First-principles data

[TM] Pd₄BiAs₃ (palladium bismuth arsenide) (Imm2, no. 44), (010)-oriented surface, 6.0 Å thick: density of states N(E) averaged over approximately EF ± 0.2 eV = 0.661 states/eV per atom
[SG4] In₂BiTe (indium bismuth telluride) (Cmcm, no. 63), (110)-oriented surface, 9.1 Å thick: density of states N(E) averaged over approximately EF ± 0.2 eV = 0.315 states/eV per atom
[HISS] Ta₃TiC₄ (tantalum titanium carbide) (R-3m, no. 166), (11-20)-oriented surface, 7.8 Å thick: density of states N(E) averaged over approximately EF ± 0.2 eV = 0.235 states/eV per atom
[DFT-LDA] Y₄HfN₅ (yttrium hafnium nitride) (I4/m, no. 87), (110)-oriented surface, 16.0 Å thick: density of states N(E) averaged over approximately EF ± 0.2 eV = 0.161 states/eV per atom
[HISS] Ti₂InN (titanium indium nitride) (R3m, no. 160), (11-20)-oriented surface, 7.6 Å thick: density of states N(E) averaged over approximately EF ± 0.2 eV = 0.431 states/eV per atom
[HISS] La2Rh2Au (Cmmm): density of states N(E) averaged over approximately EF ± 0.2 eV = 0.420 states/eV per atom
[DFT (PBEsol)] SrAu₆Ge (strontium gold germanide) (R-3m, no. 166), (11-20)-oriented surface, 17.1 Å thick: density of states N(E) averaged over approximately EF ± 0.2 eV = 0.301 states/eV per atom
[DFT (PBEsol)] intermetallic HfPd₈Al₂ (Immm, no. 71), (001)-oriented surface, 12.2 Å thick: density of states N(E) averaged over approximately EF ± 0.2 eV = 0.329 states/eV per atom